Calculated properties

amorphous InGaZnO4 (cooled at 270 K/ps), Zn atom (bonded to 4 O; 3.62 Å from the defect) at an O vacancy holding one H (charge +1; as H on metal; the missing O was bonded to 2 In and 2 Ga; nearest metals Ga at 1.9 Å, In at 2.2 Å, Ga at 2.6 Å, In at 2.8 Å and In at 3.5 Å) / HSE06 on r2SCAN geometries (remark: such values missed their lab check; a learned potential made the glass) / ⁶⁷Zn quadrupole coupling constant (C_Q) 14.2 MHz